## rhombohedral Pt2IrMg4 (R-3m, #166)
DFT-r2SCAN results
Ir 5d orbital occupancy per atom: 8.7
occupied Ir 5d band center relative to the Fermi level: -1.95 eV
Pt 5d orbital occupancy per atom: 9.5
occupied Pt 5d band center relative to the Fermi level: -3.12 eV

## monoclinic SnAl2Pd8 (C2/m, #12)
DFT-r2SCAN results
Sn 5p orbital occupancy per atom: 2.5
occupied Sn 5p band center relative to the Fermi level: -3.96 eV

## tetragonal Bi4La4O3S8F (I-42m, #121)
r²SCAN+rVV10 results
F 2p orbital occupancy per atom: 5.4
occupied F 2p band center relative to the Fermi level: -7.29 eV

## cubic AuAgScY (F-43m, #216)
DFT-r2SCAN results
Au 5d orbital occupancy per atom: 9.6
occupied Au 5d band center relative to the Fermi level: -5.07 eV

## Ruddlesden–Popper bilayer strontium ruthenate (I4/mmm, #139)
DFT-r2SCAN results
Ru 4d orbital occupancy per atom: 5.9
occupied Ru 4d band center relative to the Fermi level: -4.35 eV
O 2p orbital occupancy per atom: 5.1
occupied O 2p band center relative to the Fermi level: -4.41 eV

## tetragonal PtV2Ge (P4/mmm, #123)
DFT-r2SCAN results
V 3d orbital occupancy per atom: 3.9
occupied V 3d band center relative to the Fermi level: -1.85 eV
Pt 5d orbital occupancy per atom: 8.9
occupied Pt 5d band center relative to the Fermi level: -4.19 eV
Ge 4s orbital occupancy per atom: 1.4
occupied Ge 4s band center relative to the Fermi level: -9.83 eV

## orthorhombic FeMnLaSrO6 (Pmma, #51)
r²SCAN+U results
La 5d orbital occupancy per atom: 1.1
centre of gravity of the occupied La 5d states with respect to the top of the valence band: -3.07 eV
La 4f orbital occupancy per atom: 0.2
centre of gravity of the occupied La 4f states with respect to the top of the valence band: -2.16 eV
Mn 3d orbital occupancy per atom: 4.8
centre of gravity of the occupied Mn 3d states with respect to the top of the valence band: -4.34 eV

## orthorhombic Sn2IrTi8 (Immm, #71)
DFT-r2SCAN results
Ti 3d orbital occupancy per atom: 3.0
occupied Ti 3d band center relative to the Fermi level: -1.51 eV
Ir 5d orbital occupancy per atom: 7.8
occupied Ir 5d band center relative to the Fermi level: -3.96 eV
Sn 5s orbital occupancy per atom: 1.4
occupied Sn 5s band center relative to the Fermi level: -8.43 eV

## hexagonal CoTi3Hf3As2 (P-62m, #189)
DFT-r2SCAN results
As 4s orbital occupancy per atom: 1.5
occupied As 4s band center relative to the Fermi level: -12.13 eV
As 4p orbital occupancy per atom: 3.8
occupied As 4p band center relative to the Fermi level: -4.25 eV

## orthorhombic BiAlMg14 (Amm2, #38)
DFT-r2SCAN results
Al 3p orbital occupancy per atom: 3.1
occupied Al 3p band center relative to the Fermi level: -2.81 eV
Bi 6s orbital occupancy per atom: 1.9
occupied Bi 6s band center relative to the Fermi level: -11.47 eV
Bi 6p orbital occupancy per atom: 4.3
occupied Bi 6p band center relative to the Fermi level: -3.52 eV

## rhombohedral Rb2PtI6O18 (R-3, #148)
DFT-r2SCAN results
O 2p orbital occupancy per atom: 4.9
centre of gravity of the occupied O 2p states with respect to the top of the valence band: -2.57 eV

## Ra4Mn3AmO12 (R-3m)
r²SCAN+U results
O 2p orbital occupancy per atom: 5.0
centre of gravity of the occupied O 2p states with respect to the top of the valence band: -2.58 eV

## monoclinic Co3Fe5 (C2, #5)
DFT-r2SCAN results
Fe 3d orbital occupancy per atom: 6.7
occupied Fe 3d band center relative to the Fermi level: -2.89 eV
Co 3d orbital occupancy per atom: 7.8
occupied Co 3d band center relative to the Fermi level: -2.89 eV

## C6H4FeN3O4S (P-1)
r²SCAN+rVV10 results
N 2p orbital occupancy per atom: 2.5
centre of gravity of the occupied N 2p states with respect to the top of the valence band: -7.20 eV
H 1s orbital occupancy per atom: 0.7
centre of gravity of the occupied H 1s states with respect to the top of the valence band: -6.27 eV
S 3p orbital occupancy per atom: 4.2
centre of gravity of the occupied S 3p states with respect to the top of the valence band: -3.51 eV

## triclinic C15H12AgN3O3S (P-1, #2)
r²SCAN+rVV10 results
N 2p orbital occupancy per atom: 3.0
centre of gravity of the occupied N 2p states with respect to the top of the valence band: -5.75 eV
H 1s orbital occupancy per atom: 0.7
centre of gravity of the occupied H 1s states with respect to the top of the valence band: -6.38 eV
S 3p orbital occupancy per atom: 3.8
centre of gravity of the occupied S 3p states with respect to the top of the valence band: -3.13 eV

## SrPt(SO4)2 (C2/m)
DFT-r2SCAN results
Pt 5d orbital occupancy per atom: 8.4
centre of gravity of the occupied Pt 5d states with respect to the top of the valence band: -1.33 eV
S 3p orbital occupancy per atom: 1.2
centre of gravity of the occupied S 3p states with respect to the top of the valence band: -7.83 eV
O 2p orbital occupancy per atom: 4.9
centre of gravity of the occupied O 2p states with respect to the top of the valence band: -4.71 eV